{"compound": "CaAl₉HfO₁₅(BO₃)", "space_group": "No. 176", "method": "DFT-r2SCAN", "κL along the highest-κ direction at 300 K (r2SCAN, BTE) [W/(m K)]": 7.89}
{"compound": "Mg₃TeO₆", "space_group": "No. 148", "method": "DFT-r2SCAN", "κL along the highest-κ direction at 300 K (r2SCAN, BTE) [W/(m K)]": 8.34}
{"compound": "Mg₂CdTeS₂", "space_group": "No. 36", "method": "r²SCAN+rVV10", "κL along the highest-κ direction at 300 K (r2SCAN, BTE) [W/(m K)]": 6.62}
{"compound": "InAlN₂", "space_group": "No. 33", "method": "DFT-r2SCAN", "κL along the highest-κ direction at 300 K (r2SCAN, BTE) [W/(m K)]": 53.87, "κL(isotopically pure)/κL(natural) − 1 (r2SCAN, 300 K) [%]": 0.48}